[HSE06] PbHfSr₂O₆ (space group P2₁/c, No. 14), (010)-oriented surface, 8.8 Å thick: VBM depth below vacuum = 6.98 eV
[LDA] InSbSSe2 (space group P3m1), sheet, 3 layers (remark: doubtful): VBM depth below vacuum = 4.46 eV
[HSE06] BiYO₄ (space group C2/c, No. 15), (010)-oriented surface, 11.0 Å thick: VBM depth below vacuum = 8.20 eV
[PBEsol] Bi₂SO₆ (space group C2/c, No. 15), (001)-oriented surface, 11.7 Å thick: VBM depth below vacuum = 5.79 eV
[HSE06] Zn₄CdSeTe₄ (space group Imm2, No. 44), (100)-oriented surface, 8.6 Å thick: VBM depth below vacuum = 5.88 eV
[HSE03] Rb₄OBr₂ (space group I4/mmm, No. 139), (100)-oriented surface, 5.4 Å thick: VBM depth below vacuum = 2.94 eV
[r²SCAN+D3(BJ)-ATM] Sn₄TiS₅Se₅, point defect S_Se (q = 0) (site 5 of 5) in a sheet, 30-atom simulation cell: VBM depth below vacuum = 6.41 eV
[SCAN+rVV10] CrAsTe (space group Pca2₁, No. 29), (100)-oriented surface, 9.4 Å thick: VBM depth below vacuum = 5.07 eV
[HSE06] KCsSiH₆ (space group F-43m, No. 216), (110)-oriented surface, 11.4 Å thick: VBM depth below vacuum = 4.87 eV
[HISS] Sr2SiO4 (space group P21/m), (010) surface, 14.2 Å film: VBM depth below vacuum = 7.22 eV
[rev-vdW-DF2] AlGaBaTe₄ (space group P4/nbm, No. 125), (100)-oriented surface, 16.8 Å thick: VBM depth below vacuum = 5.58 eV
[HSE06] Rb₂PoCl₆ (space group I4/m, No. 87), (101)-oriented surface, 11.9 Å thick: VBM depth below vacuum = 7.46 eV
[r²SCAN+D3(BJ)-ATM] roterbärite (BiPdCuSe₃), (001)-oriented surface, 13.3 Å thick: VBM depth below vacuum = 5.21 eV
[vdW-DF2] MgBa₂F₆ (space group P-3m1, No. 164), (10-10)-oriented surface, 19.9 Å thick: VBM depth below vacuum = 6.31 eV
[r²SCAN] CuGaOS (space group P21/c), (001) surface, 5.9 Å film: VBM depth below vacuum = 5.97 eV
[HSE06] Li6NCl3 (space group P-3m1), (11-20) surface, 3.6 Å film: VBM depth below vacuum = 3.95 eV
[N12-SX] Zn₂SeTe (space group I-42d, No. 122), (110)-oriented surface, 10.4 Å thick: VBM depth below vacuum = 5.78 eV
[LDA] AlGaInP₃ (space group Cc, No. 9), (010)-oriented surface, 5.9 Å thick: VBM depth below vacuum = 5.52 eV
[PBEsol] MoCs₂OCl₅ (space group I4mm, No. 107), (100)-oriented surface, 14.3 Å thick: VBM depth below vacuum = 5.29 eV
[r²SCAN+rVV10] Ga₄InP₄As (space group R3m, No. 160), (11-20)-oriented surface, 7.9 Å thick: VBM depth below vacuum = 5.50 eV
[HSE06@PBE] CdCl2 (space group R-3m), sheet, 5 layers: VBM depth below vacuum = 8.87 eV
[rev-vdW-DF2] Re₂S₃Se (space group P-1, No. 2), 2D form, N = 2 layers: VBM depth below vacuum = 5.80 eV
[r²SCAN] CrAgP₂S₆ (space group P2/c, No. 13), 2D form, N = 2 layers (remark: not the ground state): VBM depth below vacuum = 6.21 eV
[HSE06] GeSiN₂O (space group Cc, No. 9), (010)-oriented surface, 11.3 Å thick: VBM depth below vacuum = 7.44 eV